Calculated properties

* MoPt2 [Immm]: PBEsol density of electronic states g(E) within roughly 0.2 eV on either side of the Fermi level 0.598 states/eV per atom, average vF 5.390 10⁵ m/s
* CdI2-type H2ZnO2, ultrathin sheet, 3 layers: r²SCAN+D3(BJ) vertical height h between the lowest and highest atoms 13.05 Å, mean interlayer distance 4.538 Å
* Ga4As3N [P-43m], Se substituting for As, 1 in 12: LDA (remark: doubtful: it includes the strain energy of another functional's geometry) substitutional energy -0.6 eV
* PdNiSi2 [Pmn21], (1 0 0) surface plane, 8.5 Å film: PBEsol surface energy γ 1.8 J m⁻²
* AuCuSn2 [Imm2], (010) surface, 10.5 Å film: PBEsol density of electronic states g(E) within roughly 0.2 eV on either side of the Fermi level 0.454 states/eV per atom
* Pt2Pd2GeSi3 [Pm]: PBEsol density of electronic states g(E) within roughly 0.4 eV on either side of the Fermi level 0.257 states/eV per atom
* Na4TaNb3O12 [Im-3m]: LDA (remark: doubtful: the cell and its end members may not have kept one structure) enthalpy of mixing ΔH_mix from the Pm-3m end members NaTaO3 and NaNbO3 0.179 meV atom⁻¹
* PbSi3C3Sn [Pm]: PBE density of electronic states g(E) within roughly 0.4 eV on either side of the Fermi level 0.176 states/eV per atom